First-principles data

Task: estimate the PBE0-D3(BJ)//ωB97X-D3(BJ) result for the gas-phase electron-impact dissociative ionization e + Si2Br6 → SiBr3SiBr2⁺ + Br + 2e (parent molecule: hexabromodisilane) (remark: not checked against measurements).
Answer: reaction threshold energy from thermochemistry at 0 K 11.10 eV

Q: What does PBE0-D3(BJ)//ωB97X-D3(BJ) give for the gas-phase ion-pair formation e⁻ + InMe(NHMe) → In(NHMe)⁺ + CH3⁻ + e⁻ (remark: not checked against measurements)?
A: The reaction threshold energy from thermochemistry at 0 K is 8.06 eV.

Q: What does PBE0-D3(BJ)//ωB97X-D3(BJ) give for the electron-induced loss of a singly charged fluorine cation from gas-phase CHF2CF2 leaving neutral CHF2CF and 2 free electrons (parent molecule: 1,1,2,2-tetrafluoroethyl radical) (remark: not checked against measurements)?
A: The reaction threshold energy from thermochemistry at 0 K is 22.44 eV.

Q: What does r²SCAN-D4//ωB97X-D3(BJ) give for the gas-phase dissociative electron attachment e⁻ + TeH(NEtMe) → Te(NEtMe)⁻ + H (remark: not checked against measurements)?
A: The reaction threshold energy from thermochemistry at 0 K is 0.85 eV.

Task: estimate the ωB97M-V//ωB97X-D3(BJ) result for the gas-phase dissociative ionization e⁻ + AsH2 → AsH⁺ + H + 2 e⁻ (remark: not checked against measurements).
Answer: reaction threshold energy from thermochemistry at 0 K 12.36 eV

Task: estimate the B2GP-PLYP-D3(BJ)//ωB97X-D3(BJ) result for the gas-phase electron-impact dissociative ionization e + RuCl(CO)3 → Ru(CO)3⁺ + Cl + 2e (remark: not checked against measurements).
Answer: reaction threshold energy from thermochemistry at 0 K 11.03 eV

Q: What does ωB97M-V//ωB97X-D3(BJ) give for the reaction TiCl(NH2)3(g) + e⁻ → TiCl(NH2)2⁻(g) + NH2(g) (remark: not checked against measurements; unsure, as CCSD(T) disagrees; a ground state's spin is unsure)?
A: The reaction threshold energy from thermochemistry at 0 K is 2.85 eV.

Task: estimate the PBE0-D3(BJ)//ωB97X-D3(BJ) result for the gas-phase EI fragmentation SiH3(OCH2CF3) + e⁻ → [OCH2CF3]⁺ (rearrangement ion) + SiH3 + 2e⁻ (remark: not checked against measurements).
Answer: reaction threshold energy from thermochemistry at 0 K 12.42 eV

Task: estimate the PBE0-D3(BJ)//ωB97X-D3(BJ) result for the gas-phase dissociative ionization e⁻ + Te(NMe2)(OH) → Te(NMe2)⁺ + OH + 2 e⁻ (remark: not checked against measurements).
Answer: reaction threshold energy from thermochemistry at 0 K 10.10 eV

Task: estimate the CCSD(T)//ωB97X-D3(BJ) result for the gas-phase dissociative electron attachment e⁻ + ZrF(OH)2 → Zr(OH)2⁻ + F (remark: not checked against measurements).
Answer: reaction threshold energy from thermochemistry at 0 K 6.28 eV

Task: estimate the B2GP-PLYP-D3(BJ)//ωB97X-D3(BJ) result for the electron-induced loss of a singly charged fluorine cation from gas-phase CF3I leaving neutral CF2I and 2 free electrons (remark: this method's mean absolute error is over its lab check's limit).
Answer: reaction threshold energy from thermochemistry at 0 K 22.38 eV

Task: estimate the ωB97M-V//ωB97X-D3(BJ) result for the gas-phase dissociative electron attachment e⁻ + Sn(tBu)(NMe2)2 → Sn(NMe2)2 + tBu⁻ (remark: not checked against measurements).
Answer: reaction threshold energy from thermochemistry at 0 K 0.72 eV

Task: estimate the PBE0-D3(BJ)//ωB97X-D3(BJ) result for the gas-phase ion-pair formation e⁻ + HfCpCl3 → HfCl3⁺ + Cp⁻ + e⁻ (remark: not checked against measurements).
Answer: reaction threshold energy from thermochemistry at 0 K 10.46 eV

Task: estimate the PBE0-D3(BJ)//ωB97X-D3(BJ) result for the dissociation of an isolated RuF2Cl molecule into RuFCl and F⁻ upon capture of a free electron (remark: not checked against measurements).
Answer: reaction threshold energy from thermochemistry at 0 K 0.14 eV

Task: estimate the B2GP-PLYP-D3(BJ)//ωB97X-D3(BJ) result for the gas-phase electron-impact dissociative ionization e + ZrFCl2 → ZrFCl⁺ + Cl + 2e (remark: not checked against measurements).
Answer: reaction threshold energy from thermochemistry at 0 K 12.58 eV

Q: What does PBE0-D3(BJ)//ωB97X-D3(BJ) give for the electron-induced loss of a singly charged fluorine cation from gas-phase TaFCl leaving neutral TaCl and 2 free electrons (remark: not checked against measurements; includes a large, rough spin-orbit shift; a ground state's spin is unsure)?
A: The reaction threshold energy from thermochemistry at 0 K is 24.15 eV.

Task: estimate the B2GP-PLYP-D3(BJ)//ωB97X-D3(BJ) result for the gas-phase dissociative ionization e⁻ + ZrCl3(NHMe) → ZrCl2(NHMe) + Cl⁺ + 2 e⁻ (remark: not checked against measurements).
Answer: reaction threshold energy from thermochemistry at 0 K 17.93 eV

Q: What does PBE0-D3(BJ)//ωB97X-D3(BJ) give for the dissociation of an isolated MoCl2I molecule into MoClI and Cl⁻ upon capture of a free electron (remark: not checked against measurements)?
A: The reaction threshold energy from thermochemistry at 0 K is 0.39 eV.

Task: estimate the CCSD(T)//ωB97X-D3(BJ) result for the gas-phase dissociative electron attachment e⁻ + InCl(OMe) → In(OMe) + Cl⁻ (remark: not checked against measurements).
Answer: reaction threshold energy from thermochemistry at 0 K -1.61 eV

Task: estimate the CCSD(T)//ωB97X-D3(BJ) result for the gas-phase electron-impact dissociative ionization ICl + e⁻ → I⁺ + Cl + 2e⁻ (remark: not checked against measurements).
Answer: reaction threshold energy from thermochemistry at 0 K 12.29 eV

Task: estimate the ωB97M-V//ωB97X-D3(BJ) result for NSi2H6⁻ formation from TaCl4(NSi2H6) by gas-phase DEA with loss of neutral TaCl4 (remark: not checked against measurements).
Answer: reaction threshold energy from thermochemistry at 0 K 0.85 eV

Task: estimate the PBE0-D3(BJ)//ωB97X-D3(BJ) result for the gas-phase dissociative electron attachment e⁻ + TaClBr → TaCl + Br⁻ (remark: not checked against measurements; includes a large, rough spin-orbit shift; a ground state's spin is unsure).
Answer: reaction threshold energy from thermochemistry at 0 K 1.36 eV

Task: estimate the B2GP-PLYP-D3(BJ)//ωB97X-D3(BJ) result for the gas-phase ion-pair formation e⁻ + BBr3(OMe2) → BBr3⁻ + Me2O⁺ + e⁻ (remark: not checked against measurements).
Answer: reaction threshold energy from thermochemistry at 0 K 9.55 eV

Q: What does B2GP-PLYP-D3(BJ)//ωB97X-D3(BJ) give for the gas-phase ion-pair formation e⁻ + CH2Ph → C7H6⁺ (SMILES [CH]c1ccccc1) + H⁻ + e⁻ (parent molecule: benzyl radical) (remark: not checked against measurements; spin-contaminated)?
A: The reaction threshold energy from thermochemistry at 0 K is 11.39 eV.